DFT results

compound	system	theory	average in-plane Young's modulus of the sheet [N/m]
HfSe2	2D form	GGA-PBEsol	69.78
HfO2	sheet	PET-OMat-S (machine-learned potential)	158.9
AlGa2Li3S6	2D form	GGA-PBEsol	40.90
Cs2O	sheet	r²SCAN	13.90